Crystal, Space group, System, Theory, Remark, Binding energy (positive if they attract) [eV]
copper, "Fm-3m, no. 225", "Si-S complex formed by replacing two Cu atoms with one Si and one S, 3.79 Å pair in a 108-site cell, parent sites 3.57 Å apart, 4 host atoms common to both first shells", RPBE on rescaled r2SCAN geometries, the same calculation in r2SCAN missed its lab check on indium's pairs in Cu and Ag, 0.055